Computed values

r²SCAN + spin-orbit coupling predicts that holes in ScCuGe (space group P-62m) (remark: The undoped crystal's own electrons and holes change the coefficient by 10 μV/K or more up to 10²¹ per cm³ at 300 K, up to 10²¹ at 600 K and up to 10²¹ at 900 K, and the second set's often at heavier doping and lower temperature too. Those values, of which some even have their sign reversed, hang on the overlap, and on giving electrons and holes the same relaxation time. r2SCAN can close a real gap. HSE06 gives these bands no gap) has a Seebeck coefficient (1e+18 cm⁻³ doping, 900 K) of -8 μV/K, a Seebeck coefficient (1e+19 cm⁻³ doping, 900 K) of -7 μV/K, a Seebeck coefficient (1e+20 cm⁻³ doping, 900 K) of -6 μV/K and a Seebeck coefficient (1e+21 cm⁻³ doping, 900 K) of 20 μV/K. r²SCAN + spin-orbit coupling gives p-type carriers in 6R-lead(II) iodide a Seebeck coefficient (1e+18 cm⁻³ doping, 900 K) of 753 μV/K, a Seebeck coefficient (1e+19 cm⁻³ doping, 900 K) of 555 μV/K, a Seebeck coefficient (1e+20 cm⁻³ doping, 900 K) of 364 μV/K and a Seebeck coefficient (1e+21 cm⁻³ doping, 900 K) of 195 μV/K. r²SCAN + spin-orbit coupling gives p-type carriers in AsPO5 (space group #19) (remark: The holes are so heavy that they may hop rather than move in bands, which the calculation assumes) a Seebeck coefficient (1e+18 cm⁻³ doping, 900 K) of 828 μV/K, a Seebeck coefficient (1e+19 cm⁻³ doping, 900 K) of 630 μV/K, a Seebeck coefficient (1e+20 cm⁻³ doping, 900 K) of 431 μV/K and a Seebeck coefficient (1e+21 cm⁻³ doping, 900 K) of 229 μV/K. HSE06 + spin-orbit coupling predicts that mobile electrons in SrPt4P6 (space group #15) has a Seebeck coefficient (1e+18 cm⁻³ doping, 900 K) of -401 μV/K, a Seebeck coefficient (1e+19 cm⁻³ doping, 900 K) of -376 μV/K, a Seebeck coefficient (1e+20 cm⁻³ doping, 900 K) of -198 μV/K and a Seebeck coefficient (1e+21 cm⁻³ doping, 900 K) of -72 μV/K. HSE06 + spin-orbit coupling predicts that mobile electrons in keutschite (AgCu2AsS4) has a Seebeck coefficient (1e+18 cm⁻³ doping, 900 K) of -630 μV/K, a Seebeck coefficient (1e+19 cm⁻³ doping, 900 K) of -438 μV/K, a Seebeck coefficient (1e+20 cm⁻³ doping, 900 K) of -256 μV/K and a Seebeck coefficient (1e+21 cm⁻³ doping, 900 K) of -111 μV/K. r²SCAN + spin-orbit coupling gives p-type carriers in RbTbS2 (space group #166) a Seebeck coefficient (1e+18 cm⁻³ doping, 900 K) of 719 μV/K, a Seebeck coefficient (1e+19 cm⁻³ doping, 900 K) of 522 μV/K, a Seebeck coefficient (1e+20 cm⁻³ doping, 900 K) of 328 μV/K and a Seebeck coefficient (1e+21 cm⁻³ doping, 900 K) of 166 μV/K. r²SCAN + spin-orbit coupling gives holes in AgPdAuF6 (space group P42nm) (remark: The undoped crystal's own electrons and holes change the coefficient by 10 μV/K or more up to 10¹⁸ per cm³ at 300 K, up to 10²⁰ at 600 K and up to 10²¹ at 900 K, and the second set's often at heavier doping and lower temperature too. Those values, of which some even have their sign reversed, hang on the gap, and on giving electrons and holes the same relaxation time. r2SCAN usually makes a gap too narrow. HSE06 gives these bands a gap of 1.04 eV; The holes are so heavy that they may hop rather than move in bands, which the calculation assumes) a Seebeck coefficient (1e+18 cm⁻³ doping, 900 K) of -268 μV/K, a Seebeck coefficient (1e+19 cm⁻³ doping, 900 K) of -261 μV/K, a Seebeck coefficient (1e+20 cm⁻³ doping, 900 K) of -158 μV/K and a Seebeck coefficient (1e+21 cm⁻³ doping, 900 K) of 220 μV/K. r²SCAN + spin-orbit coupling predicts that electrons in GaV3O9 (space group C2/c) has a Seebeck coefficient (1e+18 cm⁻³ doping, 900 K) of -779 μV/K, a Seebeck coefficient (1e+19 cm⁻³ doping, 900 K) of -580 μV/K, a Seebeck coefficient (1e+20 cm⁻³ doping, 900 K) of -382 μV/K and a Seebeck coefficient (1e+21 cm⁻³ doping, 900 K) of -183 μV/K. r²SCAN + spin-orbit coupling gives p-type carriers in HfPN3 (space group #15) a Seebeck coefficient (1e+18 cm⁻³ doping, 900 K) of 726 μV/K, a Seebeck coefficient (1e+19 cm⁻³ doping, 900 K) of 528 μV/K, a Seebeck coefficient (1e+20 cm⁻³ doping, 900 K) of 332 μV/K and a Seebeck coefficient (1e+21 cm⁻³ doping, 900 K) of 158 μV/K. HSE06 + spin-orbit coupling gives mobile electrons in spinel ZnSc2S4 a Seebeck coefficient (1e+18 cm⁻³ doping, 900 K) of -492 μV/K, a Seebeck coefficient (1e+19 cm⁻³ doping, 900 K) of -297 μV/K and a Seebeck coefficient (1e+20 cm⁻³ doping, 900 K) of -127 μV/K. r²SCAN + spin-orbit coupling gives mobile electrons in Bi3AsS3 (space group #11) (remark: The undoped crystal's own electrons and holes change the coefficient by 10 μV/K or more up to 10¹⁹ per cm³ at 300 K, up to 10¹⁹ at 600 K and up to 10²⁰ at 900 K, and the second set's often at heavier doping and lower temperature too. Those values, of which some even have their sign reversed, hang on the gap, and on giving electrons and holes the same relaxation time. r2SCAN usually makes a gap too narrow. HSE06 gives these bands a gap of 0.05 eV) a Seebeck coefficient (1e+18 cm⁻³ doping, 900 K) of 2 μV/K, a Seebeck coefficient (1e+19 cm⁻³ doping, 900 K) of -18 μV/K, a Seebeck coefficient (1e+20 cm⁻³ doping, 900 K) of -131 μV/K and a Seebeck coefficient (1e+21 cm⁻³ doping, 900 K) of -73 μV/K. HSE06 + spin-orbit coupling predicts that mobile electrons in MgIn2Se4 (magnesium indium selenide) (space group #166) has a Seebeck coefficient (1e+18 cm⁻³ doping, 900 K) of -394 μV/K, a Seebeck coefficient (1e+19 cm⁻³ doping, 900 K) of -206 μV/K and a Seebeck coefficient (1e+20 cm⁻³ doping, 900 K) of -71 μV/K.